DFT results

crystal	space group	method	result	observed
ScAlO3	R3c	MACE-MPA-0 (machine-learned potential)	shear modulus (Hill average) 102.8 GPa; Young's modulus (Hill average) 259.0 GPa; elastic constant C11 367.6 GPa; elastic constant C12 159.9 GPa; elastic constant C13 91.52 GPa; elastic constant C33 249.1 GPa	ScAlO3 (perovskite, Pnma): shear modulus = 140 GPa (isotropic aggregate value)
zinc metasilicate (ZnSiO<sub>3</sub>)	No. 72	r2SCAN	hole mass (harmonic mean over directions) 1.631 m_e	-